First-principles data

With DFT (r2SCAN), we obtain for AuSc/amorphous HfSiO4 (remark: a learned potential made the glass) a work function of the separated electrode of 3.087 eV and an unrelaxed interfacial separation energy per unit area of 2.264 J/m2.

With r2SCAN with hybrid band edges, we obtain for amorphous ZrO2 deposited on GaN(0001) (remark: a learned potential made the glass; this method failed its lab check) a valence-band offset ΔE_v (barrier for holes) of 1.11 eV and a barrier from the valence band of GaN to the conduction band of ZrO2 of 4.42 eV. In the lab, the interface of GaN with ZrO2 shows a valence band offset of 1 eV (GaN's edge is the higher, film, ZrO2 by atomic layer deposition, XPS).

With r2SCAN with HSE06 band edges, we obtain for LuNb/amorphous Al2O3 (remark: a learned potential made the glass; doubtful) a barrier height Φ_Bp of 4.896 eV.

With DFT (r2SCAN), we obtain for amorphous B0.5Ga0.5O0.91N0.39 deposited on Ge (remark: a learned potential made the glass; this method failed its lab check) an insulator mass density ρ of 3.314 g/cm³ and an optical permittivity of the dielectric of 2.930.

Calculations on orthorhombic LaScO3(100) on top of cubic SiGe(110) with r2SCAN+rVV10 yield an ideal work of separation of 1.88 J/m2, a smallest cross-interface atomic separation of 1.70 angstrom and an interface dipole Δ of -2.02 eV.

Calculations on amorphous Sc0.7In0.3O1.5 deposited on GaN with r2SCAN with hybrid band edges (remark: a learned potential made the glass) yield a valence-band offset ΔE_v (barrier for holes) of 1.093 eV.

Calculations on α-Bi2Ti4O11(100) on top of trigonal Ge2Sb2Te5(0001) with r2SCAN+rVV10 yield an ideal work of separation of 0.18 J/m2, a smallest cross-interface atomic separation of 3.11 angstrom and an interface dipole Δ of 0.07 eV.

Calculations on a Hf5Si3 contact to Si(001), with Ga segregated at the interface with DFT (r2SCAN) yield an interfacial energy of 0.88 J/m2.

Calculations on tetragonal CuInSe2(110) on top of tetragonal AlInP2(112) [zincblende (110)], lattice match 2 with r2SCAN+rVV10 yield a work of separation W_sep of 1.52 J/m2, a min. cross-interface atomic distance of 2.22 angstrom and an interface dipole Δ of 0.06 eV.

With r2SCAN with HSE06 band edges, we obtain for a HfW2 contact to AlP(110) (remark: this method failed its lab check) a barrier height Φ_Bn of 0.58 eV and a barrier height Φ_Bp of 1.68 eV.

With r2SCAN+rVV10 with HSE06 band edges, we obtain for P21/c Ba2TiO4(10-1) on Fm-3m KCl(110) a VBM of Ba2TiO4 relative to KCl of 1.06 eV and a CBM of Ba2TiO4 relative to KCl of 0.23 eV.

With dielectric-dependent PBE0, we obtain for amorphous Sm0.9Ti0.1O1.33N0.15 deposited on 4H-SiC (remark: a learned potential made the glass; 4f levels left out) a theoretical E_g of the dielectric of 3.987 eV.

With hybrid DFT (HSE06), we obtain for I-42d AgGaS2(110) on I-42d MgGeP2(110) (remark: not checked against measurements) a VBM of AgGaS2 relative to MgGeP2 of -0.42 eV and a CBM of AgGaS2 relative to MgGeP2 of -0.23 eV.

With r2SCAN+rVV10, we obtain for hexagonal WS2(0001) on top of tetragonal Cu2CdSiTe4(103) an ideal work of separation of 0.25 J/m2, a smallest cross-interface atomic separation of 2.31 angstrom and an interface dipole Δ of -0.29 eV.

With r2SCAN+rVV10 with HSE06 band edges, we obtain for a tetragonal Nb3Si2(111) contact to trigonal Sm2O2S(01-11) (remark: this method failed a lab check: a barrier's change between two metals on one substrate; 4f levels left out) a barrier height Φ_Bn of 0.63 eV and a barrier height Φ_Bp of 3.31 eV.

Calculations on an orthorhombic Co2Si(001) contact to rhombohedral KDyS2(10-14) with r2SCAN+rVV10 with HSE06 band edges (remark: this method failed a lab check: a barrier's change between two metals on one substrate; 4f levels left out) yield a barrier height Φ_Bn of 1.02 eV and a barrier height Φ_Bp of 2.14 eV.

Calculations on amorphous Ca0.9Sc0.1O1.05 deposited on Si with dielectric-dependent PBE0 (remark: a learned potential made the glass; this method failed its lab check) yield a theoretical E_g of the dielectric of 4.972 eV.

Calculations on bcc Ra(110) on top of fluorite-type NiSi2(110) with r2SCAN+rVV10 yield an ideal work of separation of 1.73 J/m2, a smallest cross-interface atomic separation of 2.98 angstrom and a work function of Ra minus that of NiSi2 of -2.36 eV.

Calculations on rhombohedral LaAlO3(10-14) on top of cubic CeO2(110) with r2SCAN+rVV10 yield an ideal work of separation of 1.42 J/m2, a smallest cross-interface atomic separation of 2.28 angstrom and an interface dipole Δ of 1.55 eV.

With r2SCAN+rVV10, we obtain for orthorhombic Ti9Se2(010) on top of rock-salt MgO(100) (remark: this method failed a lab check: work of separation) an ideal work of separation of 0.96 J/m2.

Calculations on Re3Nb/amorphous HfSiO4 with DFT (r2SCAN) (remark: a learned potential made the glass; this method failed a lab check: effective work function on HfO₂) yield an effective work function (EWF) of 3.987 eV.

With DFT (r2SCAN), we obtain for a CoSi2 contact to Si(001), with Ir segregated at the interface an interfacial energy of 0.76 J/m2.

With DFT (r2SCAN), we obtain for interfacial W occupying the Ti site in the C54-TiSi2(111)/Si(001) contact (1.12×10¹⁴/cm²) (remark: an idealized interface; this method failed its lab check) an E(interstitial in Si interior) − E(main interface site) of 4.35 eV, a substitutional site energy on the titanium sublattice, third atomic layer of C54-phase TiSi2, with the main interface site as zero of 0.00 eV and a relative energy of a dopant substituting for Ti in bulk C54 TiSi2 (main interface site = 0) of 0.03 eV.

With r2SCAN+rVV10, we obtain for P-4m2 InGaSb2(100) [zincblende (110)] on P42/mnm SnO2(110) an ideal work of separation of 0.95 J/m2, a smallest cross-interface atomic separation of 1.93 angstrom and an interface dipole Δ of -1.44 eV.

With r2SCAN+rVV10 with HSE06 band edges, we obtain for a rhombohedral PdCoO2(0001) contact to monoclinic Nb2O5(100) (remark: this method failed a lab check: a barrier's change between two metals on one substrate) a barrier height Φ_Bn of 0.18 eV and a barrier height Φ_Bp of 3.92 eV.

With DFT (r2SCAN), we obtain for AlMo/amorphous ZrO2 (remark: a learned potential made the glass) a work function of the separated electrode of 4.164 eV and an unrelaxed interfacial separation energy per unit area of 2.468 J/m2.

With DFT (r2SCAN), we obtain for an YIr2 contact to ZnO(10-10) an interfacial energy of -0.83 J/m2.

Calculations on the MgO(110) (rock salt type)/W(110) interface with r2SCAN+rVV10 with HSE06 band edges yield a barrier height Φ_Bn of 2.45 eV.

With dielectric-dependent PBE0, we obtain for amorphous Hf0.7Ta0.3O2.15 deposited on 1L-MoSe2 (remark: a learned potential made the glass; this method failed its lab check) a theoretical E_g of the dielectric of 5.763 eV.

Calculations on a Lu5Si3 contact to Si(111), with Be segregated at the interface with r2SCAN with HSE06 band edges (remark: this method failed its lab check) yield a barrier height Φ_Bn of 0.25 eV and a barrier height Φ_Bp of 0.87 eV.

Calculations on a TiS contact to AlN(10-10) with DFT (r2SCAN) yield an interfacial energy of 2.19 J/m2.

Calculations on amorphous Si0.7Mg0.3O1.7 deposited on 4H-SiC with r2SCAN with hybrid band edges (remark: a learned potential made the glass) yield a valence-band offset ΔE_v (barrier for holes) of 2.991 eV.